Calculated properties

crystal & symmetry & functional & magnetization M [Bohr magnetons per atom] \\
\hline
La2ZnAl2 & C2/m & r²SCAN & 0.0 \\